Calculated properties

amorphous In-Ga-Zn oxide (In:Ga:Zn = 3:1:2), O atom (neighbours Zn at 1.91 Å (which has 4 O), Zn at 1.92 Å (4 O), In at 2.07 Å (5 O)), defect-free, quenched sample 5; LAK ΔSCF on r²SCAN geometries (remark: not checked against measurements; a learned potential made the glass); XPS chemical shift ΔE_b of the O 1s level relative to its mean in the defect-free film -0.38 eV
amorphous oxide with a metal composition of In:Ga:Zn = 4:1:1, O atom (neighbours Ga at 1.85 Å (which has 4 O), In at 2.16 Å (6 O), In at 2.16 Å (5 O); 2.09 Å from the defect) at an O vacancy (charge +2; the missing O was bonded to 2 In and 1 Ga; nearest metals In at 2.1 Å, In at 2.2 Å, Ga at 2.2 Å, In at 3.2 Å and In at 3.9 Å); r²SCAN ΔSCF (remark: not checked against measurements; a learned potential made the glass; without the cell's charged background, about 0.2 eV higher per unit of positive charge); XPS chemical shift ΔE_b of the O 1s level relative to its mean in the defect-free film 0.56 eV
SiO2 on 4H-SiC(11-20), O atom (bonded to 2 Si at 1.59 Å with an angle of 174°; 3.2 Å from the defect's centre; 2.2 Å into the amorphous SiO2 from the interface) at a Si dangling bond (backed by three C) with added F (charge 0; 0.2 Å into the 4H-SiC from the interface) in a stack; HSE06 ΔSCF (remark: atoms' shifts narrowly missed their lab check; one small model of the interface); E_B(O 1s, with defect) − E_B(O 1s, same atom without defect) -0.15 eV
amorphous InGaZnO4 (cooled at 3 K/ps), O atom (neighbours Ga at 1.84 Å (which has 4 O), Ga at 1.86 Å (4 O), In at 2.19 Å (5 O)), defect-free, quenched sample 2; LAK ΔSCF on r²SCAN geometries (remark: not checked against measurements; a learned potential made the glass); XPS chemical shift ΔE_b of the O 1s level relative to its mean in the defect-free film 0.40 eV
amorphous oxide with a metal composition of In:Ga:Zn = 3:1:1, O atom (neighbours In at 2.11 Å (which has 5 O), In at 2.14 Å (6 O), In at 2.18 Å (6 O), In at 2.31 Å (4 O); 2.59 Å from the defect) at an O vacancy (charge 0; the missing O was bonded to 4 In; nearest metals In at 1.9 Å, In at 2.0 Å, In at 2.6 Å, In at 2.6 Å and In at 3.6 Å); HSE06 ΔSCF on r²SCAN geometries (remark: not checked against measurements; a learned potential made the glass); XPS chemical shift ΔE_b of the O 1s level relative to its mean in the defect-free film 0.18 eV
film of HfO2 on nitrided-SiO2/Si(001), O atom (bonded to 2 Si at 1.62 to 1.72 Å with an angle of 144°; 3.4 Å from the defect's centre; 1.2 Å into the amorphous SiO2 from the Si/SiO2 interface at the channel's lower face) at a Si dangling bond (backed by three Si) (charge -1; 0.2 Å into the Si from the Si/SiO2 interface at the channel's lower face) in a stack; PBEsol ΔSCF on HSE06 geometries (remark: atoms' shifts narrowly missed their lab check; one small model of the interface); O 1s core-level shift relative to the mean binding energy inside the defect-free amorphous SiO2 on the channel's upper face -0.64 eV; initial-state part of the O 1s shift (relative to the mean line inside the amorphous SiO2 on the channel's upper face without the defect) 0.02 eV; final-state (screening) part of the O 1s shift (relative to the mean line inside the amorphous SiO2 on the channel's upper face without the defect) -0.66 eV
indium zinc oxide (amorphous, 5 In per 1 Zn), O atom (of those within 4 Å) whose 1s level changes most at an O vacancy (charge 0); HSE06 ΔSCF on r²SCAN geometries (remark: not checked against measurements; a learned potential made the glass; most sites may ionize in a larger cell; some sites aren't minima in HSE06; some sites include a lasting rearrangement of the glass); mean O 1s core-level binding-energy shift over 6 sites (relative to the O mean in the defect-free film) -0.15 eV; E_b(O 1s, lowest of 6 sites) − E_b(O 1s, defect-free film mean) -0.99 eV; O 1s core-level binding energy shift relative to the O average in the defect-free film (maximum over 6 sites) 0.49 eV; 1-standard-deviation spread of the O 1s XPS chemical shift over 6 sites 0.51 eV
argutite (germanium(IV) oxide), N_O, charge -1, atom: O with 3 Ge at 1.85 to 1.91 Å, 2.5 Å from the defect; PBEsol ΔSCF on r²SCAN geometries (remark: such values missed their lab check); O 1s core-level binding energy shift from the defect-free crystal -0.71 eV
hydroxylated α-Al2O3(0001), with 15.3 bridging OH per nm², O atom (in a molecule with no bond to the surface; bonded to H and C; accepting an H bond from O, donating an H bond to O) of intact adsorbed hexafluoroacetylacetone (enol), coverage 0.73 per nm²; r²SCAN ΔSCF on r²SCAN+rVV10 geometries (remark: not checked against measurements; at best metastable, as a reacted form is lower; less sure, as electrons probably drifted into a level that the hole pulls down); core-level O 1s binding-energy shift (relative to O bonded to H and C in gaseous Hhfac) -1.20 eV; final-state (screening) part of the O 1s shift (relative to O bonded to H and C in gaseous Hhfac) -1.21 eV
dried a-SiO2 slab with a free OH coverage of 1.4 nm⁻² and strained Si exposed at the surface, O atom (bonded to 2 H, and to Si of the surface; donating an H bond to O) of intact adsorbed H2O, coverage 0.69 per nm²; PBEsol ΔSCF on r²SCAN+rVV10 geometries (remark: not checked against measurements; one small patch, and a learned potential made the glass; the surface is metastable, as it has a lower form; at best metastable, as a reacted form is lower); oxygen 1s core-electron binding energy shift (ΔCEBE) from O bonded to 2 H in gaseous H2O 1.63 eV
amorphous oxide with a metal composition of In:Ga:Zn = 1:3:2, O atom (neighbours Ga at 1.83 Å (which has 4 O), Ga at 1.85 Å (4 O), Zn at 1.96 Å (4 O)), defect-free, quenched sample 7; r²SCAN ΔSCF (remark: not checked against measurements; a learned potential made the glass); XPS chemical shift ΔE_b of the O 1s level relative to its mean in the defect-free film 0.58 eV
wurtzite ZnO (P63mc), Ga on Zn's site next to a vacancy of Zn, charge -1, atom: O with 3 Zn at 1.88 to 1.89 Å, 2.1 Å from the defect; HSE06 ΔSCF on r²SCAN geometries (remark: such values missed their lab check); O 1s core-level binding energy shift from the defect-free crystal -1.53 eV
gallium zinc oxide (amorphous, 1 Ga per 1 Zn), O atom (neighbours Ga at 1.82 Å (which has 4 O), Ga at 1.94 Å (3 O), Ga at 1.96 Å (5 O); 2.8 Å from the defect) at an O vacancy (charge 0; the missing O was bonded to 3 Ga; nearest metals Ga at 1.5 Å, Ga at 1.7 Å, Ga at 2.7 Å, Zn at 3.1 Å and Zn at 3.2 Å); LAK ΔSCF on r²SCAN geometries (remark: not checked against measurements; a learned potential made the glass); XPS chemical shift ΔE_b of the O 1s level relative to its mean in the defect-free film 0.15 eV
bixbyite diindium trioxide (Ia-3), V_O–H_i complex, charge +1, atom: O with 4 In at 2.11 to 2.28 Å, 2.7 Å from the defect; r²SCAN ΔSCF (remark: such values missed their lab check; the H fills the vacancy); O 1s core-level binding energy shift from the defect-free crystal 0.61 eV; O 1s initial-state CLS vs. defect-free bulk 0.71 eV; final-state relaxation contribution to the O 1s BE shift from the perfect-lattice value -0.10 eV
SiO2 on Si0.75Ge0.25(001) biaxially strained to the Si lattice constant, O atom (bonded to 2 Si at 1.65 to 1.66 Å with an angle of 148°; 3.7 Å from the defect's centre; 0.2 Å into the Si0.75Ge0.25 from the interface) at interstitial H (charge -1; 3.4 Å into the Si0.75Ge0.25 from the interface) in a stack; PBEsol ΔSCF on HSE06 geometries (remark: atoms' shifts narrowly missed their lab check; one small model of the interface; the alloy is an ordered stand-in; includes this model's interface dipole); O 1s CLS vs. mean BE inside defect-free a-SiO2 -1.50 eV; oxygen 1s chemical shift excluding final-state screening, referred to the average photoemission line inside the amorphous SiO2 film without the defect -0.08 eV; O 1s CLS, screening part (ref. mean line inside defect-free a-SiO2) -1.42 eV
monoclinic hafnium(IV) oxide (P2_1/c), H_i–O_i complex, charge -1, atom: O with 3 Hf at 2.08 to 2.11 Å and 3 O at 2.29 to 2.61 Å, 2.3 Å from the defect; r²SCAN ΔSCF (remark: such values missed their lab check); O 1s core-level shift relative to the same site in the perfect crystal -0.75 eV; O 1s core-level binding energy shift relative to the average over O sites in the perfect crystal -0.99 eV; O 1s BE shift due to initial-state effects, relative to the same lattice site in the pristine bulk -0.67 eV; final-state contribution to the O 1s core-level shift relative to the same site in the perfect crystal -0.08 eV